DFT results

At the r²SCAN level, trigonal Mg6Si4C4O7 (P-3m1) shows a calculated bandgap of 2.18 eV.
According to r2SCAN+U, CuO (Pbam) has a largest local moment of 0.64 μB, a saturation magnetic polarisation Js of 0.00 T and an energy change from FM to the most stable non-FM ordering of -50 meV per magnetic atom. In experiments on CuO (C2/c), the ordered moment is 0.65 μB (for Cu).
According to r2SCAN+D4, Pt5Te6 (P-31c) has an atomic volume of 23.1 Å³ per atom.
At the r2SCAN+rVV10 level, cubic La4Si3 (I-43d) shows a net magnetic moment μ of 0.00 μB per atom.
At the GGA-PBEsol level, rhombohedral Lu3Mg2N4 (R-3m) shows an atomic volume of 12.6 Å³ per atom.
At the r2SCAN+D4 level, tetragonal YHf (P4/nmm) shows a largest plasma energy ħω_p along any direction of 3.45 eV, a ρ × λ of 13.1 10⁻¹⁶ Ω m², a ρλ along the best axis of 12.9 10⁻¹⁶ Ω m² and a product of bulk resistivity and mean free path along the least favourable axis of 13.6 10⁻¹⁶ Ω m².
According to r²SCAN, cubic ZrAuGa (F-43m) has an enthalpy of formation of -0.65 eV atom⁻¹.
At the r²SCAN level, orthorhombic Gd2Mn2Ni5Cu3 (Cmcm) shows a theoretical density of 8.69 g/cm³, an E_hull (compound itself excluded from the hull) of 8 meV atom⁻¹, an atomisation energy per atom of 4.39 eV atom⁻¹ and an electronic DOS g(EF) of 0.52 per eV per atom.